SevenNet-0 (machine-learned potential) predicts that tetragonal Ti2VGe2 (space group P4/mbm, tetragonal) has a formation energy from the elements of -0.6 eV per atom.
r²SCAN+rVV10 gives MoPt2SeS4Te (space group P1) a formation energy from the elements of -0.4 eV per atom.
MS0 gives tetragonal GdScGe (space group I4/mmm, tetragonal) (remark: doubtful: it includes the strain energy of another functional's geometry) a formation energy from the elements of -0.8 eV per atom.
r²SCAN-L gives rhombohedral Zr3Nb3Pt2 (space group R32, rhombohedral) a formation energy from the elements of -0.5 eV per atom.
PBEsol predicts that cubic Zr4Fe3RuCo16 (space group P-43m, cubic) has a formation energy from the elements of -0.2 eV per atom.
LDA predicts that tetragonal KCuFCl2 (space group I4/mcm, tetragonal) (remark: doubtful: it includes the strain energy of another functional's geometry) has a formation energy from the elements of -1.6 eV per atom.
MACE-MPA-0 (machine-learned potential) predicts that Ti4GeSi (space group P4/mcc) has a formation energy from the elements of -0.6 eV per atom.
r²SCAN+D3(BJ) predicts that In6GaN7 (space group I-4m2) has a formation energy from the elements of -0.2 eV per atom.
PBEsol gives triclinic Ag2CuAsO4 (space group P1, triclinic) a formation energy from the elements of -0.6 eV per atom.
HSE06 predicts that orthorhombic TiMo2NbSe8 (space group Pmm2, orthorhombic) (remark: doubtful: it includes the strain energy of another functional's geometry) has a formation energy from the elements of -0.9 eV per atom.
PBEsol predicts that cubic AgSnBi (space group F-43m, cubic) has a formation energy from the elements of 0.0 eV per atom.
PET-OMat-S (machine-learned potential) predicts that rhombohedral Pt3Ag (space group R-3m, rhombohedral) has a formation energy from the elements of 0.0 eV per atom.
rev-vdW-DF2 predicts that a free-standing 2D crystal of rhombohedral CrSb3S8 (space group R-3m, rhombohedral) (1L nanosheet) (remark: doubtful: it includes the strain energy of another functional's geometry) has a formation energy from the elements of -0.3 eV per atom.
AM05 gives cubic Sc4P3Se (space group Pm-3m, cubic) (remark: doubtful: it includes the strain energy of another functional's geometry) a formation energy from the elements of -1.6 eV per atom.
mBEEF gives rhombohedral K2HF (space group R-3m, rhombohedral) (remark: doubtful: it includes the strain energy of another functional's geometry) a formation energy from the elements of -1.6 eV per atom.
PBEsol gives rhombohedral Cr2ZnC (space group R-3m, rhombohedral) a formation energy from the elements of -0.1 eV per atom.